Calculated properties

Compound; Space group; Method; Result; experimental value
KMoBr6; C2/c; r2SCAN+U+rVV10; "volume magnetization μ0M 0.047 T; spin polarisation P(EF) 99 %"; -
C₁₇H₁₁MnN₅S₂; C2/c; r2SCAN+rVV10; volume magnetization μ0M 0.14 T; -
hexagonal Ce₂Ni₇; -; r2SCAN meta-GGA; "volume magnetization μ0M 0.038 T; spin polarisation P(EF) -46 %"; saturation moment per atom = 0.0289 μB (probably not fully saturated)
SrEu(CN₂)Cl₂; Cm; r2SCAN meta-GGA; volume magnetization μ0M 0.56 T; -
Rb₃Mo₁₀O₃₀; C2/m; r2SCAN+U; volume magnetization μ0M 0.018 T; -
W₂Fe₃Si; P6₃/mmc; r2SCAN meta-GGA; "volume magnetization μ0M 1.13 T; spin polarisation P(EF) 11 %"; -
MnGa₂I₂Cl₆; C2/m; r2SCAN+U+rVV10; volume magnetization μ0M 0.18 T; -
Tl₃Co₂Br₈; P1̄; r2SCAN+U+rVV10; "volume magnetization μ0M 0.14 T; spin polarisation P(EF) 51 %"; -
CuNiPuO6; P42nm; r2SCAN+U; "volume magnetization μ0M 0.12 T; spin polarisation P(EF) 100 %"; -
K₄CuV₅O₁₅Cl; P4; r2SCAN meta-GGA; volume magnetization μ0M 0.027 T; -
LaV₂Si₂C; P4/mmm; r2SCAN meta-GGA; "volume magnetization μ0M 0.21 T; spin polarisation P(EF) 0.0 %"; -
V(PO₄)F; P1̄; r2SCAN+U; volume magnetization μ0M 0.14 T; -